Computed values

At the optB88-vdW//rev-vdW-DF2 level, the H-abstraction step of adsorbed Mo((CH3)3CN)2(N(CH3)2)2 on Mo(321) at an B areal density of 16.2 nm⁻², yielding Mo((CH3)3CN)2(CH3NCH2)(N(CH3)2)* and H* (1.67 nm² cell) (remark: the same calculation in rev-vdW-DF2 missed its lab check on clean surfaces' barriers; an adsorbed state may be short-lived; the barrier may be far too high, as the path may not begin at the reactant's lowest pose; only an estimate, as no saddle converged) shows a reaction barrier measured from the adsorbed reactant of 1.57 eV. According to HSE06-D3//r2SCAN+rVV10, adsorbed PH3 on rutile GeO2(110) after fluorination to 5.6 terminal plus 5.6 bridging F per nm² (coverage 0.93 per nm², intact) (remark: not checked against measurements; depends on the slab's thickness) has an adsorbate binding energy Eb (more negative = stronger binding) of -0.27 eV. According to HSE06, O on N's site next to Si on B's site in BN [F-43m] (charge +1, spin 1/2, about Cs symmetry, nucleus: O with 2 B at 1.51 Å and 1 Si at 1.66 Å, part of the defect, 2.09 Å from the atom with the most spin) (remark: this charge is never the stable one) has a smallest-magnitude principal value of the ¹⁷O hyperfine tensor of -245 MHz, a ¹⁷O HFC principal value Aii (second largest in magnitude) of -246 MHz, a ¹⁷O A-tensor eigenvalue of largest magnitude of -296 MHz and an A_iso^core(¹⁷O) of 9.05 MHz. According to r2SCAN on HSE06 geometries, an iridium dopant on a gallium site in gallium mononitride (charge -1, spin 3/2, about C3v symmetry, nucleus: N with 3 Ga at 1.90 to 1.91 Å and 1 Ir at 2.14 Å, 2.14 Å from the atom with the most spin, mean of 3 alike) (remark: in a test radical the isotropic part was over 25% off the all-electron value) has an isotropic ¹⁴N hfcc of 10.0 MHz and a ¹⁴N anisotropic hyperfine constant b (A∥ = a + 2b) of 1.49 MHz. According to HSE06, substitutional C on an O site near the amorphous HfO2/amorphous InGaZnO4 interface (1.0 Å into the amorphous InGaZnO4 from interface 2) (remark: one site in one model; one charge is only metastable; includes a wider rearrangement of the stack; this method missed its lab check) has a Fermi level above the amorphous InGaZnO4 VBM at which charge states +4 and +3 have equal formation energy of 4.43 eV. At the r2SCAN level, a germanium dopant on a carbon site in columbium carbide [#225] shows a Ge Bader charge of -1.00 e, a μ(Ge) of 0 μB, a defect relaxation volume of 12.5 Å^3 and a closest Ge-Nb contact of 2.44 Å. At the PBEsol on HSE06 geometries level, a substitutional indium impurity in cubic diamond (carbon) (charge +1, spin 1, about C3v symmetry, nucleus: In with 12 C at 1.88 to 2.59 Å, part of the defect, 1.93 Å from the atom with the most spin) (remark: the isotropic part lacks core polarization) shows an indium-115 isotropic HFC constant of -159 MHz and an axial component of the ¹¹⁵In hyperfine tensor, (A∥ − a_iso)/2 of -64.0 MHz. At the RPBE level, Sn-for-Ni substitution at the (011) twin interface in MnP-type NiSi (one solute atom per 0.66 nm²) (remark: not checked against measurements) shows a Rice-Wang change in cleavage work per impurity atom (negative when embrittling), impurity at its minimum-energy site on either cleaved surface of -2.71 eV.